At the SCAN level, Ga4CoSc5 (P4/mmm) ((001) in-plane biaxial strain of -1%) shows an electronic density of states near the Fermi level (within about 0.2 eV) of 0.372 states/eV per atom, an electron spin polarization in an energy window around EF of 10.92 % and a highest spin magnetic moment among all atomic sites of 1.409 μ_B.
At the MS1 level, C6H6BrN (P2_1/m) (remark: doubtful) shows an electron effective mass m* of 4.27 m0.
At the r2SCAN level, AgNaH2S2 (Pm) shows a harmonic average of the effective mass of holes over crystal directions of 0.979 m0.
According to rev-vdW-DF2, SnPSe (Pnna) ((001) in-plane biaxial strain of -1%) (remark: doubtful) has a harmonic average of the effective mass of holes over crystal directions of 0.478 m0.
According to LDA, TlAg2AuS2 (C2/c) has a calculated Eg^dir of 1.115 eV.
According to r2SCAN, InSbTe2 (C2/m) (2 GPa) has an average volume per atom of 35 Å³/atom.
According to PBEsol, ordered Si0.5Sn0.5 (P6_3mc) has a ΘD (elastic) of 320.8 K.
According to r2SCAN, WMnP2 (P6_3/mmc) has a net spin moment of 0.6 μB/atom.
At the SevenNet-l3i5 (machine-learned potential) level, Al2FeTi4O (P-3m1) shows an average volume per atom of 15 Å³/atom.
At the r2SCAN level, InAl3As3P (Amm2) (+1.5% shear strain between [100] and [001]) shows a strong-absorption onset (α = 10 μm⁻¹) of 2.844 eV, an optical reflectance for 589 nm light of 29.89 %, a n(589 nm) of 3.411, an extinction coefficient at 589 nm of 0.058, a n(193 nm) of 1.456 and an extinction coefficient at 193 nm of 2.653.
At the MACE-MPA-0 (machine-learned potential) level, Au3TaS3Te (R3m) shows a C44 of 8.52 GPa, a νH of 0.311, a longitudinal acoustic velocity (polycrystalline average) of 2.010 km s⁻¹, a transverse acoustic velocity vT in polycrystalline form of 1.053 km s⁻¹ and a ΘD (elastic) of 116.6 K.
According to revTPSS, NiCu (Pm-3m) has a net spin moment of 0.1 μB/atom.